Computed values

formula; case; theory; remark; result
bare Cu(111); "reaction HfCp2Me2 → HfC11H13* + CH3* (HfCp2Me2 = bis(cyclopentadienyl)dimethylhafnium) at a full inhibitor layer of aniline (bound by aniline → C6H6N* + ½ H2; 5.4 per nm²), less one molecule per cell,, 1.48 nm² cell, gas at 10 Pa"; transition-state theory on rev-vdW-DF2//r²SCAN+rVV10; "not checked against measurements; a surface atom is drawn up, over an unknown barrier; from a constrained structure, not a true saddle; with estimated vibrations"; log10 of the surface reaction rate constant relative to the adsorbed state, k in s⁻¹, T = 250 °C -31.8
hydroxylated m-ZrO2(-111) slab carrying 4.5 bridging OH per nm²; "reaction Si(nPr)(OMe)3 → Si(nPr)(OMe)2* + OMe* (with one of the surface's OH pulled off it and onto the Si; Si(nPr)(OMe)3 = trimethoxy(propyl)silane), 1.33 nm² supercell, gas pressure 10 Pa"; transition-state theory on HSE06-D3(BJ)//r²SCAN+rVV10; "r2SCAN+rVV10 missed its lab check on sticking probabilities; a higher saddle may lie on the way; includes a rearrangement of the surface; with estimated vibrations"; log10 of the surface reaction rate constant relative to the adsorbed state, k in s⁻¹, T = 250 °C 5.1
bare W(110); "reaction HfCl4 → HfCl3* + Cl* at a full inhibitor layer of imidazole (bound by imidazole → C3H3N2* + ½ H2; 6.1 per nm²), 1.48 nm² cell, gas at 10 Pa"; transition-state theory on optB88-vdW//r²SCAN+rVV10; "not checked against measurements; the inhibitors move aside, over an unknown barrier; with estimated vibrations"; log10 of the surface reaction rate constant relative to the adsorbed state, k in s⁻¹, T = 250 °C -4.3
monoclinic HfO2(001) (aminated, bridging NH2: 3.8 nm⁻², bridging OH: 3.8 nm⁻²); reaction HfCl4 → HfCl3* + Cl*, 1.06 nm² supercell, gas pressure 10 Pa; transition-state theory on HSE06-D3(BJ)//r²SCAN+rVV10; "r2SCAN+rVV10 missed its lab check on sticking probabilities; a lower path may exist; the slab has a lower form; with estimated vibrations"; log10 of the surface reaction rate constant relative to the adsorbed state, k in s⁻¹, T = 250 °C -3.8
alpha-cristobalite SiO2(101) with 4.9 surface hydroxyls per nm² present as single silanols; reaction O-H* + Hf(MeCp)2Me(OMe) → O-Hf(MeCp)2(OMe)* + CH4 (Hf(MeCp)2Me(OMe) = methoxo(methyl)bis(methylcyclopentadienyl)hafnium), 1.63 nm² supercell, gas pressure 10 Pa; transition-state theory on optB88-vdW//r²SCAN+rVV10; "r2SCAN+rVV10 missed its lab check on sticking probabilities; an upper limit; with estimated vibrations"; log10 of the surface reaction rate constant relative to the adsorbed state, k in s⁻¹, T = 250 °C 2.7
bare cobalt(0001); "reaction Ru(tmm)(CO)3 → C7H5O3Ru* + H* (by C-H scission; Ru(tmm)(CO)3 = tricarbonyl(trimethylenemethane)ruthenium) at a full inhibitor layer of ethanol (bound by EtOH → C2H5O* + ½ H2; 5.4 per nm²), less one molecule per cell,, 1.47 nm² supercell, gas pressure 10 Pa"; transition-state theory on rev-vdW-DF2//r²SCAN+rVV10; "not checked against measurements; from a constrained structure, not a true saddle; the inhibitors move aside, over an unknown barrier; the reference layer relaxed to a lower form; the top may be a constrained point on the way into the layer; with estimated vibrations"; "log10 of the surface reaction rate constant relative to the adsorbed state, k in s⁻¹, T = 250 °C 4.2; log10 of the reverse rate constant in s⁻¹ at 250 °C 10.0; lg of the reactive collision probability at the surface at 250 °C -10.5"
pristine TiN(100); "reaction [C3H7O]* + Ru(tmm)(CO)3 → [C3H7O]Ru(tmm)(CO)2* + CO (Ru(tmm)(CO)3 = tricarbonyl(trimethylenemethane)ruthenium) at a full inhibitor layer of isopropanol (bound by iPrOH → C3H7O* + ½ H2; 5.0 per nm²), 1.78 nm² supercell, gas pressure 10 Pa"; transition-state theory on optB88-vdW//r²SCAN+rVV10; "not checked against measurements; from a constrained structure, not a true saddle; with estimated vibrations"; log10 of the surface reaction rate constant relative to the adsorbed state, k in s⁻¹, T = 250 °C -46.8
bare Ru(0001); "reaction HfCp(NMe2)3 → Hf(C5H5)(NMe2)2* + NMe2* (HfCp(NMe2)3 = (cyclopentadienyl)tris(dimethylamido)hafnium) at a full inhibitor layer of 1-octanethiol (bound by OctSH → C8H17S* + ½ H2; 5.7 per nm²), less one molecule per cell,, 1.57 nm² cell, gas at 10 Pa"; transition-state theory on optB88-vdW//r²SCAN+rVV10; "not checked against measurements; from a constrained structure, not a true saddle; the inhibitors move aside, over an unknown barrier; the reference layer relaxed to a lower form; with estimated vibrations"; log10 of the surface reaction rate constant relative to the adsorbed state, k in s⁻¹, T = 250 °C -47.3